Compound; System; Functional; Remark; Result
am-InGaZnO4; "Ga atom (bonded to 5 O; to 4 O without the defect; 3.17 Å from the defect) at an O vacancy (charge 0; the missing O was bonded to 2 Ga and 1 Zn; nearest metals Ga at 1.1 Å, Zn at 2.1 Å, Ga at 2.8 Å, Ga at 3.0 Å and Ga at 3.2 Å)"; LAK on r2SCAN geometries; "such values missed their lab check; a learned potential made the glass"; quadrupole coupling C_Q of ⁷¹Ga -12.4 MHz
breakdown of CCHCH2CHCCCH2CO already adsorbed on iridium (111) into CH2CCCHCH2CHC* and CO*; -; harmonic transition-state theory on RPBE//rev-vdW-DF2; -; "log10 of the forward rate constant in s⁻¹ (200 °C) 6.0; log10 of the forward rate constant in s⁻¹ (300 °C) 7.4; log10 of the forward rate constant in s⁻¹ (400 °C) 8.3; log10 of the backward rate constant in s⁻¹ (300 °C, per site at unit coverages) 1.0"